{"formula": "Sn3SSe3Te2", "sg": "P3m1", "case": "P3m1-ordered, unlike-pair fraction 12%", "xc": "PBEsol+D3(BJ)", "remark": "doubtful: it includes the strain energy of another functional's geometry", "relative energy vs. the P3m1 ordering with 25% heteroatomic pairs [meV atom⁻¹]": -1.189}
{"formula": "ordered Cd0.625Hg0.375S", "sg": "P3m1", "case": "P3m1-ordered, unlike-pair fraction 38%", "xc": "Stillinger-Weber (force field)", "relative energy vs. the P3m1 ordering with 25% heteroatomic pairs [meV atom⁻¹]": 0.002}